r2SCAN+rVV10 gives tetragonal (P42/nmc) Hf₀.₇₅Zr₀.₂₅O₂:Ba with Ba at a cation-site fraction of 6.25% and compensating V_O at an O-site fraction of 3.12% (cell and ions relaxed to zero stress, single Hf₂₃Zr₇Ba₂O₆₂ SQS cell) (remark: this method missed its lab check; the tetragonal cell is distorted, and is tetragonal only on average; linear only in small fields) a mean static permittivity (at fixed strain) of 28.6, a lowest principal static permittivity (at fixed strain) of 23.2, a middle principal static permittivity (at fixed strain) of 28.4 and a highest principal static permittivity (at fixed strain) of 34.3.

DFT-LDA predicts that Pca2₁ Hf₀.₂₅Zr₀.₇₅O₂ with 6.25% Sr on cation sites, compensated by vacancies on 3.12% of O sites (cell and ions relaxed to zero stress, single Zr₂₃Hf₇Sr₂O₆₂ SQS cell) has a mean static permittivity (at fixed strain) of 24.1, a static permittivity along the long axis a (at fixed strain) of 21.2, a static permittivity along b (at fixed strain) of 24.6 and a static permittivity along the polar axis c (at fixed strain) of 26.6.

r²SCAN gives monoclinic Hf₀.₅Zr₀.₅O₂, space group P21/c, with Sn substituted on 6.25% of the cation sublattice (epitaxial constraint: polar phase (111), biaxial strain -2%, orientation of lowest energy for this phase, 1 SQS, Hf₁₅Zr₁₅Sn₂O₆₄) (remark: not checked against measurements; the monoclinic phase is strongly distorted) a mean static permittivity (at fixed strain) of 21.0, a static permittivity normal to the film (at fixed strain, with its long axis at about 55° to the film's normal, its twofold axis at about 55° to the film's normal and the normal within its acute angle) of 20.1, a mean optical permittivity of 4.66, a lowest principal static permittivity (at fixed strain) of 15.3, a middle principal static permittivity (at fixed strain) of 20.8 and a highest principal static permittivity (at fixed strain) of 26.9.

r²SCAN predicts that O-deficient, Ho-doped monoclinic Hf₀.₅Zr₀.₅O₂ (P21/c), 12.5% of cation sites holding Ho and 3.12% of O sites empty for charge neutrality (cell and ions relaxed to zero stress, single Hf₁₄Zr₁₄Ho₄O₆₂ SQS cell) has a mean static permittivity (at fixed strain) of 18.6, a lowest principal static permittivity (at fixed strain) of 16.0, a middle principal static permittivity (at fixed strain) of 19.0 and a highest principal static permittivity (at fixed strain) of 20.7.

HSE gives monoclinic (P21/c) ZrO2 with Sr on 3.12% of the cation sites, compensating vacancies on 1.56% of the O sites and uncompensated vacancies on 3.12% of the O sites (stress-free, one quasi-random Zr31SrO61 cell) (remark: not checked against measurements) a mean static permittivity (at fixed strain) of 19.6, a mean optical permittivity of 4.87, a lowest principal static permittivity (at fixed strain) of 16.5, a middle principal static permittivity (at fixed strain) of 20.3 and a highest principal static permittivity (at fixed strain) of 21.9.

r²SCAN predicts that polar orthorhombic (Pca21) ZrO₂ with Y on 3.12% of the cation sites and Cl on 1.56% of the anion sites (cell and ions relaxed to zero stress, single Zr₃₁YO₆₃Cl SQS cell) has a mean static permittivity (at fixed strain) of 26.0, a static permittivity along the long axis a (at fixed strain) of 22.1, a static permittivity along b (at fixed strain) of 28.1 and a static permittivity along the polar axis c (at fixed strain) of 27.9.

GGA-PBEsol predicts that O-deficient, Y-doped monoclinic Hf₀.₇₅Zr₀.₂₅O₂ (P21/c), 12.5% of cation sites holding Y and 3.12% of O sites empty for charge neutrality (cell and ions relaxed to zero stress, single Hf₂₁Zr₇Y₄O₆₂ SQS cell) has a mean static permittivity (at fixed strain) of 18.5, a lowest principal static permittivity (at fixed strain) of 16.0, a middle principal static permittivity (at fixed strain) of 18.9 and a highest principal static permittivity (at fixed strain) of 20.6.

r2SCAN+rVV10 with PBEsol's Born charges and ε∞ predicts that Ca-doped Sr₄Ti₃O₁₀ (Ruddlesden-Popper phase, 1 Sr replaced per 2 formula units) (stress-free, space group P1, the ideal Ruddlesden-Popper cell's axes a ≤ b, single domain at 0 K and fixed strain) (remark: this method missed its lab check; the cell is polar, so this may be a frozen ferroelectric's response) has a mean static permittivity of 146, a static permittivity along a of 228, a static permittivity along b of 169 and a static permittivity along c of 40.8.